Simulation summary

Calculations on B2 TiCo with r²SCAN yield an adhesion work on the Cu(001) surface (r2SCAN meta-GGA) of 3.32 J/m^2, an interface energy γ_int with the (001) face of copper from r²SCAN of 0.72 J/m^2 and a ratio of work of adhesion to work of cohesion for the interface with Cu(001) (DFT-r2SCAN) of 0.951.

Calculations on the titanium vanadium carbide Ti3VC4 [Cmmm] with r²SCAN yield an adhesion work on the Cu(001) surface (r2SCAN meta-GGA) of 1.81 J/m^2.